crystal  space group  system  theory  result  experiment
dipalladium silicide  P31m, No. 157  In_{Si} (site 2 of 2), substituted fraction x = 1/9  vdW-DF  density of states within about 0.4 eV of the Fermi level 0.254 states/eV per atom  -
Sc3Co2Zn3  P31m  In substituting for Zn, 1 in 9  vdW-DF-cx  density of states within about 0.4 eV of the Fermi level 0.798 states/eV per atom  -
Ta3Sc2C4  C2/m, No. 12  V_{Ta}⁰ (5-fold site), supercell size: 27 atoms  r²SCAN  density of states within about 0.4 eV of the Fermi level 0.294 states/eV per atom  -
Ir3Fe13  P4/mmm, No. 123  -  PBEsol  density of states within about 0.4 eV of the Fermi level 0.866 states/eV per atom; spin polarisation near the Fermi level 8.72 %; largest spin moment on one atom 2.625 μB  -
Al7Ag5  P2/m, No. 10  V_{Ag}⁰ (next to 6 Ag and 6 Al), supercell size: 24 atoms  r²SCAN-L  density of states within about 0.4 eV of the Fermi level 0.359 states/eV per atom  -
MnGaGe  P4/nmm  -  r²SCAN  density of states within about 0.4 eV of the Fermi level 0.403 states/eV per atom; spin polarisation near the Fermi level 25.42 %; largest spin moment on one atom 2.551 μB  ordered moment 1.66 μB (Cu2Sb type, for Mn, M(I) site)
Be17Ta2  R-3m  neutral Be-on-Ta antisite, 38-atom cell  HSE06  density of states within about 0.4 eV of the Fermi level 0.124 states/eV per atom  -
Ca2LaIn9  P4/mmm  -  HSE06  density of states within about 0.4 eV of the Fermi level 0.429 states/eV per atom  -
Ni2Co4Fe  Cm, No. 8  -  MGGAC  density of states within about 0.4 eV of the Fermi level 0.881 states/eV per atom; spin polarisation near the Fermi level -70.28 %; largest spin moment on one atom 2.770 μB  -
Co3Ag2  P3m1  Ni substituting for Co (site 5 of 6), 5.56% Ni  SOGGA  density of states within about 0.4 eV of the Fermi level 0.921 states/eV per atom; spin polarisation near the Fermi level -62.55 %; net spin moment of the cell 29.23 μB; largest spin moment on one atom 1.803 μB  -
InNiCoSb  Pmma, No. 51  V_{In}⁰, supercell size: 32 atoms  r²SCAN  density of states within about 0.4 eV of the Fermi level 0.549 states/eV per atom; spin polarisation near the Fermi level -17.57 %; net spin moment of the cell 9.657 μB; largest spin moment on one atom 1.535 μB  -
Ni6ScSi6  P6/mmm, No. 191  -  LDA (VWN)  density of states within about 0.4 eV of the Fermi level 0.502 states/eV per atom  -